Simulation summary

## amorphous SiO2 surface with an OH density of 4.1 nm⁻², reaction O-H* + Si(nBu)(OH)3 → O-Si(nBu)(OH)2* + H2O (Si(nBu)(OH)3 = butyltrihydroxysilane), at a gas pressure of 10 Pa, in a 1.45 nm² simulation cell
transition-state theory on HSE06-D3(BJ)//r²SCAN+rVV10 results
remark: not checked against measurements; one patch of a glass that a learned potential made; the slab has a lower form; with estimated vibrations
Arrhenius activation energy for desorption of the gaseous product at 250 °C: 0.48 eV
log10(k_des/s⁻¹) of the gaseous product at 250 °C: 9.8

## amorphous HfO2 with 6.7 OH per nm², reaction C2H5S* + H2O → EtSH + OH* at a full inhibitor layer of ethanethiol (bound by EtSH + OH* → C2H5S* + H2O; 3.3 per nm²), 1.19 nm² cell, gas at 10 Pa
transition-state theory on r²SCAN+rVV10 results
remark: this method missed its lab check on layers' densities and losses; one patch of a glass that a learned potential made; the reference surface relaxed to a lower form
Arrhenius activation energy for desorption of the gaseous product at 250 °C: 0.58 eV
log10 of the pre-exponential factor for product desorption in s⁻¹ at 250 °C: 17.1
log10(k_des/s⁻¹) of the gaseous product at 250 °C: 11.5

## amorphous Si3N4 with 4.3×10¹⁴ cm⁻² NH2 and 4.3×10¹⁴ cm⁻² NH, reaction [C2H4S2]H* + Ru(EtCp)2 → [C2H4S2]Ru(EtCp)* + EtCpH (Ru(EtCp)2 = bis(ethylcyclopentadienyl)ruthenium) at a full inhibitor layer of 1,2-ethanedithiol (bound by ethanedithiol + NH2* → C2H5S2* + NH3; 3.4 per nm²), less one molecule per cell,, at a gas pressure of 10 Pa, in a 1.16 nm² simulation cell
transition-state theory on ωB97M-V//r²SCAN+rVV10 results
remark: not checked against measurements; its edge-sharing tetrahedra may be unusually reactive; one patch of a glass that a learned potential made; the reference layer relaxed to a lower form; the slab has a lower form; with estimated vibrations
Arrhenius activation energy for desorption of the gaseous product at 250 °C: 1.95 eV
log10(k_des/s⁻¹) of the gaseous product at 250 °C: -0.4